VMoGe4 (Pmc21)
functional: r2SCAN
formation energy: -0.12 eV atom⁻¹